{"compound": "In8Se7S", "space_group": "P3m1", "system": "neutral fluorine in an interstitial position (F_i), relative to the pure elements, supercell of 48 atoms", "method": "DFT (LDA)", "remark": "doubtful: it includes the strain energy of another functional's geometry", "formation energy [eV]": -2.6}
{"compound": "Al5P2As2Sb", "space_group": "R3m", "system": "(11-20) surface, 8.0 Å film", "method": "hybrid DFT (HSE06)", "surface energy [J m⁻²]": 0.7}
{"compound": "MgV4AlC2 (11-20) surface", "space_group": "P-6m2", "system": "7.3 Å slab", "method": "DFT (LDA)", "WF [eV]": 3.9}
{"compound": "LaIr2Al3", "space_group": "P6/mmm", "method": "DFT (r2SCAN)", "lattice constant a [Å]": 5.522, "unit-cell parameter c [Å]": 4.103}
{"compound": "Ti3Ag", "space_group": "P4/nmm", "system": "Li substituting for Ag, 1 in 8", "method": "DFT (r2SCAN)", "lattice constant a [Å]": 2.889, "unit-cell parameter c [Å]": 16.47, "average bond length at the dopant site (12 nearest neighbors) [Å]": 2.917, "relative change in volume per atom [%]": -0.267}
{"compound": "Nb6C3N", "space_group": "R3", "system": "neutral carbon-on-nitrogen antisite defect (CN), relative to the pure elements, supercell of 40 atoms", "method": "vdW-DF-cx", "remark": "doubtful: it includes the strain energy of another functional's geometry", "formation energy [eV]": 1.8}
{"compound": "Y3C (010) surface", "space_group": "Immm", "system": "7.4 Å slab", "method": "hybrid DFT (HSE06)", "WF [eV]": 2.6}
{"compound": "Ir4Al", "space_group": "I4/m", "method": "DFT (r2SCAN)", "volume per atom [A^3/atom]": 14}
{"compound": "MoRh3Zn2", "space_group": "P4/mmm", "system": "(110) surface, 4.0 Å film", "method": "r2SCAN+rVV10", "mean density of states in a window of roughly ±0.2 eV centred on EF [states/eV per atom]": 0.831}
{"compound": "Nb5Se2", "space_group": "I4/mmm", "system": "sheet, 1 layer", "method": "r2SCAN+D3(BJ)", "cleaving energy [J m⁻²]": 0.7}
{"compound": "NiAgF2 (11-20) surface", "space_group": "R-3m", "system": "4.4 Å slab", "method": "AM05", "WF [eV]": 4.0}
{"compound": "MgTaIrZn (110) surface", "space_group": "F-43m", "system": "13.3 Å slab", "method": "r2SCAN+SOC", "WF [eV]": 4.4}
{"compound": "PdF5", "space_group": "C2/c", "system": "neutral vacancy on the fluorine sublattice (VF) (site 3 of 3), 36-atom cell, Pd-rich growth conditions", "method": "r2SCAN+rVV10", "formation energy [eV]": -0.1}
{"compound": "AgSbSe (010) surface", "space_group": "Pnma", "system": "6.4 Å slab", "method": "DFT (LDA)", "E_vac − E_VBM [eV]": 5.2}
{"compound": "Ag5In3", "space_group": "Cmmm", "system": "platinum substitutional on silver (PtAg) (site 1 of 3), substituted fraction x = 1/20", "method": "optB88-vdW", "mean density of states in a window of roughly ±0.4 eV centred on EF [states/eV per atom]": 0.325}
{"compound": "Ga2SeS", "space_group": "R-3m", "system": "arsenic substitutional on sulfur (AsS), substituted fraction x = 1/8", "method": "r2SCAN+rVV10", "calculated largest gap near EF [eV]": 1.158, "calculated energy gap between occupied and unoccupied states [eV]": 0.000}
{"compound": "Ti2VCN2", "space_group": "I4mm", "method": "r2SCAN+rVV10", "mean density of states in a window of roughly ±0.4 eV centred on EF [states/eV per atom]": 0.472}
{"compound": "CsRb3Pd2H8", "space_group": "P-4", "method": "mBEEF", "formation energy from the elements [eV/atom]": -0.4}
{"compound": "Ag5Ga4 (110) surface", "space_group": "I4/mmm", "system": "14.0 Å slab", "method": "AM05", "WF [eV]": 4.2}
{"compound": "BeCd2SeTe2 (100) surface", "space_group": "I-4m2", "system": "6.4 Å slab", "method": "hybrid DFT (HSE06)", "E_vac − E_VBM [eV]": 5.6}
{"compound": "Na2CdGeO4 (100) surface", "space_group": "I-4", "system": "10.3 Å slab", "method": "DFT (PBEsol)", "E_vac − E_VBM [eV]": 6.1}
{"compound": "Hg6ZnCd5Se4Te8", "space_group": "Fmm2", "method": "hybrid DFT (HSE06)", "calculated electronic band gap [eV]": 0.5}
{"compound": "LiIO3", "space_group": "P3", "system": "neutral Li vacancy, 30-atom cell, from the pure elements", "method": "PBEsol+D3(BJ)", "remark": "doubtful: it includes the strain energy of another functional's geometry", "formation energy [eV]": 4.9}
{"compound": "CdHgZn2S3Se", "space_group": "Cm", "method": "TPSSh", "volume per atom [A^3/atom]": 24}